According to GGA-PBEsol, Ge1 Li8 (I4/mmm) (remark: without LO-TO splitting) has a highest-frequency Γ mode without LO–TO splitting of 395 cm^-1. At the PET-OMat-S (machine-learned potential) level, Ag1 Cu5 P1 (P4/mmm) (+6.75% shear strain between [110] and [001]) shows an E(ε) − E(0) of 6.080 meV atom⁻¹ and a shear stress of 2.150 GPa.